We ran r2SCAN on the (10-1) surface of Sr3IrO6 in P21/c (ending in O over O and O, from the bulk band edges) and found that its electron affinity is 4.13 eV.